First-principles data

Formula & Space group & System & expt. & Method & Remark & K$_0$ [GPa] \\
\hline
YLaAs$_2$Te$_2$ & Pmc2$_1$ & 1:1 superlattice & - & PET-MAD-S 1.6 (machine-learned potential) & - & 56 \\
GaAlZnCoSc$_4$ & R3m & 1:1 superlattice & - & SevenNet-0 (machine-learned potential) & - & 74 \\
Ta2WTi & P4/mmm & - & - & PBEsol & - & 193 \\
zinc-blende HgSe & - & - & bulk modulus 53.8 GPa & Stillinger-Weber (force field) & - & 52 \\
Pt$_4$Fe$_2$WMo & P4/mmm & 1:1 superlattice & - & PET-OMat-S (machine-learned potential) & - & 219 \\
TiTaSi$_4$ & P2/c & 2:2 superlattice & - & PET-OMat-S (machine-learned potential) & - & 159 \\
rutile GeO2 & P42/mnm & - & bulk modulus 257.6 GPa (rutile structure, 298 K, adiabatic) & PBEsol & doubtful: two programs disagree under PBEsol & 231 \\
ordered Sn$_{0.5}$Ge$_{0.5}$O$_2$ & Cmmm & 1:1 superlattice & - & rigid-ion Morse (force field) & - & 247 \\
Zr$_4$C$_3$S & Cmmm & - & - & SevenNet-0 (machine-learned potential) & - & 219 \\
Au$_8$PdAgSr$_2$ & P-6m2 & 1:1 superlattice & - & PET-MAD-S 1.6 (machine-learned potential) & - & 95 \\
L21 Co$_2$FeGe & - & - & - & HSE06 & - & 197 \\
BaCsSb & P4/nmm & - & - & PET-OMAD-S (machine-learned potential) & - & 13 \\
LiSePS & Pm & - & - & LDA & - & 42 \\
Cr$_4$BC & P4/mbm & 2:2 superlattice & - & SevenNet-0 (machine-learned potential) & - & 355 \\
Ti$_2$CdSi & R-3m & - & - & PET-OMAD-S (machine-learned potential) & - & 81 \\
ZnMgC & F-43m & 1:1 superlattice & - & SevenNet-l3i5 (machine-learned potential) & - & 123 \\
Cu$_6$PtNi & I4mm & 1:1 superlattice & - & EAM (force field) & - & 146 \\
Ti$_4$GeBCP & P3m1 & 1:1 superlattice & - & PET-OMat-S (machine-learned potential) & - & 150 \\
Co$_2$PtCuO$_4$ & P2/c & 2:2 superlattice & - & SevenNet-l3i5 (machine-learned potential) & - & 98 \\
AuCa$_2$O$_3$ & C2/m & - & - & SevenNet-l3i5 (machine-learned potential) & - & 81 \\
NbMoN & P4/nmm & - & - & PET-OMat-S (machine-learned potential) & - & 279 \\
CaAsH & R3m & - & - & MACE-MPA-0 (machine-learned potential) & - & 39 \\
ordered YZn$_{0.5}$Mg$_{0.5}$ & P4/mmm & - & - & PET-OMAD-S (machine-learned potential) & - & 49 \\
ordered Sr$_{1.5}$Ca$_{1.5}$Zn & Pmmm & 1:1 superlattice & - & SevenNet-l3i5 (machine-learned potential) & - & 14 \\
RhCoCr$_4$ & F-43m & 1:1 superlattice & - & PET-OMat-S (machine-learned potential) & - & 225 \\
Al$_4$CuCoTi$_4$ & P4mm & 2:2 superlattice & - & EAM (force field) & - & 82 \\
Ga$_2$ZnMgTi$_2$ & P-6m2 & 1:1 superlattice & - & r2SCAN & - & 104 \\
AuCuRb$_2$C$_4$ & P4/mmm & 1:1 superlattice & - & PET-MAD-S 1.6 (machine-learned potential) & - & 33 \\
ordered Mg$_{0.5}$Zn$_{0.5}$O & P3m1 & 3:3 superlattice & - & HSE06 & - & 135 \\
LaWFe & Imma & - & - & SevenNet-0 (machine-learned potential) & - & 103 \\
ordered YSn$_{0.5}$Ge$_{0.5}$ & Amm2 & 1:1 superlattice & - & PBEsol & - & 79 \\
CrMnAsP & P21 & 2 + 2 superlattice & - & SevenNet-0 (machine-learned potential) & - & 133 \\